Calculated properties

formula	space group	functional	c-axis resistivity–mean free path product [10⁻¹⁶ Ω m²]
Sc3C2	P-3m1	GGA-PBEsol	242.4
HfSc₂Ru₃	P4/mmm	r2SCAN meta-GGA	8.948